{"formula": "C24H30O18P6Tb2", "sg": "P-1, triclinic", "xc": "r2SCAN+rVV10 shifted to the HSE06 gap", "n(589 nm) at 27° from c": 1.62, "index of refraction at 54° to the b-axis for a wavelength of 589 nm": 1.72, "n (λ = 589 nm, E along another direction 54° from b)": 1.83}
{"formula": "KCeSiSe4", "sg": "P2_1, monoclinic", "xc": "r2SCAN+rVV10 shifted to the HSE06 gap", "n(589 nm) nearly ⊥ ab": 2.16, "refractive index nb at 589 nm": 2.22, "index of refraction at 589 nm along a principal axis tilted 4° from a": 2.26}
{"formula": "C7H13CoN12", "sg": "P-1, triclinic", "xc": "r2SCAN+rVV10 shifted to the HSE06 gap", "index of refraction at 44° to the b-axis for a wavelength of 589 nm": 1.79, "index of refraction at 589 nm along a principal axis tilted 40° from a": 1.90, "n(589 nm) at 18° from c": 2.08}
{"formula": "CsTlCoCl6", "sg": "C2, monoclinic", "xc": "r2SCAN+U+rVV10 shifted to the HSE06 gap", "RI at 589 nm (along c)": 1.79, "index of refraction for a-polarized light (589 nm)": 1.83, "refractive index nb at 589 nm": 1.84}
{"formula": "RbLiMnTe2", "sg": "I-4m2, tetragonal", "xc": "r2SCAN+rVV10 shifted to the HSE06 gap", "ordinary-ray index of refraction at a wavelength of 589 nm": 2.47, "RI at 589 nm (along c)": 2.36}
{"formula": "cerium arsenate", "sg": "I4_1/amd, tetragonal", "xc": "r2SCAN+U shifted to the HSE06 gap", "ordinary-ray index of refraction at a wavelength of 589 nm": 1.78, "RI at 589 nm (along c)": 1.85, "experiment": "CeAsO4 (gasparite, monazite type, P21/c): refractive index = 1.825 (at 589 nm, middle principal value, natural mineral), refractive index = 1.92 (at 589 nm, greatest principal value, natural mineral)"}
{"formula": "gadolinium molybdate", "sg": "Pba2, orthorhombic", "xc": "r2SCAN shifted to the HSE06 gap", "index of refraction for a-polarized light (589 nm)": 1.95, "refractive index nb at 589 nm": 1.95, "RI at 589 nm (along c)": 1.99, "experiment": "refractive index = 1.848 (orthorhombic, class mm2, single crystal, at 633 nm, in the basal plane, 300 K), refractive index = 1.8142 (orthorhombic, single crystal, at 1064.2 nm, least principal value)"}
{"formula": "AgMgP2O7", "sg": "C2, monoclinic", "xc": "r2SCAN shifted to the HSE06 gap", "index of refraction at 589 nm along a principal axis tilted 29° from a": 1.80, "refractive index nb at 589 nm": 2.71, "n(589 nm) at 43° from c": 2.95}
{"formula": "MoO(P2O7)", "sg": "Pnma, orthorhombic", "xc": "r2SCAN shifted to the HSE06 gap", "index of refraction for a-polarized light (589 nm)": 2.11, "refractive index nb at 589 nm": 2.41, "RI at 589 nm (along c)": 1.98}
{"formula": "Bi4O5Br2", "sg": "P2_1, monoclinic", "xc": "r2SCAN shifted to the HSE06 gap+SOC", "index of refraction at 589 nm along a principal axis tilted 29° from a": 2.39, "refractive index nb at 589 nm": 2.48, "n(589 nm) at 37° from c": 2.49}
{"formula": "Fe2O(BO3)", "sg": "P21/c", "xc": "r2SCAN+U shifted to the HSE06 gap", "index of refraction at 589 nm along a principal axis tilted 9° from a": 2.17, "refractive index nb at 589 nm": 2.20, "n(589 nm) nearly ⊥ ab": 2.27}
{"formula": "Ba8In8O19", "sg": "Cm", "xc": "r2SCAN shifted to the HSE06 gap", "refractive index at 589 nm nearly normal to the bc plane": 2.09, "refractive index nb at 589 nm": 2.15, "n(589 nm) at 4° from c": 2.18}
{"formula": "K3PrTb2O6", "sg": "C2/m, monoclinic", "xc": "r2SCAN shifted to the HSE06 gap", "n(589 nm, E ⊥ ab)": 1.79, "index of refraction for a-polarized light (589 nm)": 1.88, "refractive index nb at 589 nm": 1.88}
{"formula": "C19H17NS2", "sg": "P-1", "xc": "r2SCAN+rVV10 shifted to the HSE06 gap", "index of refraction at 589 nm along a principal axis tilted 30° from a": 1.86, "n(589 nm) at 31° from c": 1.90, "index of refraction at 56° to the b-axis for a wavelength of 589 nm": 1.92}
{"formula": "PtRu2O6", "sg": "P-3m1, trigonal", "xc": "r2SCAN shifted to the HSE06 gap", "ordinary-ray index of refraction at a wavelength of 589 nm": 4.50, "RI at 589 nm (along c)": 3.73}
{"formula": "TbZn3As3", "sg": "P6_3/mmc, hexagonal", "xc": "r2SCAN shifted to the HSE06 gap", "ordinary-ray index of refraction at a wavelength of 589 nm": 4.39, "RI at 589 nm (along c)": 5.01}
{"formula": "K2LiCoF6", "sg": "Immm", "xc": "r2SCAN+U shifted to the HSE06 gap", "index of refraction for a-polarized light (589 nm)": 1.55, "refractive index nb at 589 nm": 1.54, "RI at 589 nm (along c)": 1.52}
{"formula": "CaRu(BO3)2", "sg": "R-3, rhombohedral", "xc": "r2SCAN shifted to the HSE06 gap", "ordinary-ray index of refraction at a wavelength of 589 nm": 2.27, "RI at 589 nm (along c)": 2.01}
{"formula": "K2Tl3GaBr6", "sg": "C2/m", "xc": "r2SCAN+rVV10 shifted to the HSE06 gap", "n(589 nm) at 48° from c": 2.12, "refractive index nb at 589 nm": 2.13, "index of refraction at 589 nm along a principal axis tilted 34° from a": 2.14}
{"formula": "GaTa2F11", "sg": "Ibam", "xc": "r2SCAN shifted to the HSE06 gap", "index of refraction for a-polarized light (589 nm)": 1.55, "refractive index nb at 589 nm": 1.61, "RI at 589 nm (along c)": 1.61}
{"formula": "Ca2YGaTe5", "sg": "Cmc2_1, orthorhombic", "xc": "r2SCAN+rVV10 shifted to the HSE06 gap", "index of refraction for a-polarized light (589 nm)": 3.34, "refractive index nb at 589 nm": 3.13, "RI at 589 nm (along c)": 3.29}
{"formula": "(NH4)2S5", "sg": "P2_1/c, monoclinic", "xc": "r2SCAN+rVV10 shifted to the HSE06 gap", "refractive index nb at 589 nm": 2.06, "index of refraction at 589 nm along a principal axis tilted 16° from a": 2.14, "n(589 nm) at 31° from c": 2.31}
{"formula": "C20H22Cl2N2O6PdS2", "sg": "P-1, triclinic", "xc": "r2SCAN+rVV10 shifted to the HSE06 gap", "n(589 nm) at 33° from c": 1.69, "index of refraction at 14° to the b-axis for a wavelength of 589 nm": 2.00, "index of refraction at 589 nm along a principal axis tilted 45° from a": 2.06}
{"formula": "Ba4Sm4Zn3PtO15", "sg": "P6_3mc, hexagonal", "xc": "r2SCAN shifted to the HSE06 gap", "ordinary-ray index of refraction at a wavelength of 589 nm": 2.08, "RI at 589 nm (along c)": 2.10}
{"formula": "Sr2ZnCoO2Se2", "sg": "P3m1, trigonal", "xc": "r2SCAN shifted to the HSE06 gap", "ordinary-ray index of refraction at a wavelength of 589 nm": 2.23, "RI at 589 nm (along c)": 2.04}
{"formula": "Rh(SO4)F", "sg": "P-1", "xc": "r2SCAN shifted to the HSE06 gap", "index of refraction at 589 nm along a principal axis tilted 39° from a": 2.02, "index of refraction at 589 nm along a principal axis tilted 52° from a": 2.08, "index of refraction at 50° to the b-axis for a wavelength of 589 nm": 2.13}
{"formula": "C18H10Cl2", "sg": "P-1", "xc": "r2SCAN+rVV10 shifted to the HSE06 gap", "index of refraction at 589 nm along a principal axis tilted 6° from a": 1.62, "index of refraction at 28° to the b-axis for a wavelength of 589 nm": 2.66, "n(589 nm) at 26° from c": 2.95}
{"formula": "Cs4Pr3BiS8", "sg": "R-3m, rhombohedral", "xc": "r2SCAN+rVV10 shifted to the HSE06 gap", "ordinary-ray index of refraction at a wavelength of 589 nm": 2.47, "RI at 589 nm (along c)": 2.32}
{"formula": "BaYZn3GaO7", "sg": "P6_3mc, hexagonal", "xc": "r2SCAN shifted to the HSE06 gap", "ordinary-ray index of refraction at a wavelength of 589 nm": 1.90, "RI at 589 nm (along c)": 1.91}
{"formula": "Cs3RbTc2O8", "sg": "C2/m, monoclinic", "xc": "r2SCAN shifted to the HSE06 gap", "index of refraction at 589 nm along a principal axis tilted 8° from a": 1.44, "refractive index nb at 589 nm": 1.67, "n(589 nm) nearly ⊥ ab": 1.73}
{"formula": "Na2Bi(CO3)(PO4)", "sg": "P21/m", "xc": "r2SCAN shifted to the HSE06 gap", "refractive index nb at 589 nm": 1.70, "index of refraction at 589 nm along a principal axis tilted 30° from a": 1.72, "n(589 nm) at 30° from c": 1.77}
{"formula": "C16H16Se2", "sg": "P2_1/c, monoclinic", "xc": "r2SCAN+rVV10 shifted to the HSE06 gap", "refractive index nb at 589 nm": 1.85, "index of refraction at 589 nm along a principal axis tilted 35° from a": 1.99, "n(589 nm) at 28° from c": 2.05}